Computed values

DFT-r2SCAN predicts that Cr3NiRh12 (space group P4/mmm) has a volume scaling exponent of the magnetic moment of 1.46 and a bulk modulus under hydrostatic loading of 240 GPa. DFT-r2SCAN gives AgMnSe2 (space group P-3m1) a real part of the dielectric constant at a wavelength of 633 nm of 3.4 and an imaginary part of the dielectric function at 633 nm of 4.1. r²SCAN+rVV10 predicts that La5RuSe4 (space group I4/m) has a NN La–Ru separation of 2.77 angstrom and a NN La–Se separation of 3.02 angstrom. DFT-r2SCAN gives Sr2Cu3AgSb4 (space group P-4m2) (remark: metallic, and in good metals electrons carry most of the heat) a B/G of 2.79, a vl of 3.74 km/s, a shear-wave speed cs of 1.84 km/s, an average sound velocity of 2.07 km/s, a θ_Debye of 216 K and a lower limit of lattice thermal conductivity of 0.51 W/m-K. r²SCAN+rVV10 predicts that V3(P2S6)2 (space group C2) has an average QTAIM atomic volume of V of 10.4 Å3, an average QTAIM atomic volume of P of 10.9 Å3 and an average QTAIM atomic volume of S of 25.7 Å3. r²SCAN+rVV10 gives C15H10CsNO5 (space group P21) a cell volume per atom of 10 Å³ per atom. r²SCAN+rVV10 gives K3TlBr4 (space group I4/mmm) an occupied Br 4p band center relative to the valence band maximum of -1.88 eV. DFT-r2SCAN gives Zr5Ge3 (space group P63/mcm) a cell volume per atom of 20 Å³ per atom.